Q: What does PBEsol give for (La + Cl)-doped rutile TiO<sub>2</sub> (16-f.u. cell, 1 Ti replaced with La, 1 O replaced with Cl) (lowest-energy arrangement identified, zero stress, space group Cm (No. 8)) (remark: not checked against measurements; the rutile cell can't hold a distortion that may lower it; its symmetry isn't settled; a negative frequency is imaginary)?
A: The lowest zone-center optical phonon frequency of the 48-atom cell without LO-TO splitting is -14 1/cm and the maximum optical phonon frequency at Γ (48-atom cell, LO–TO splitting neglected) is 820 1/cm.

Q: What does PBEsol give for anatase TiO<sub>2</sub> co-doped with 1 Er substituting for Ti and 1 interstitial H per 16 formula units (lowest-energy configuration found, zero stress, space group Pm) (remark: not checked against measurements)?
A: The lowest zone-center optical phonon frequency of the 49-atom cell without LO-TO splitting is 58 1/cm and the maximum optical phonon frequency at Γ (49-atom cell, LO–TO splitting neglected) is 3425 1/cm.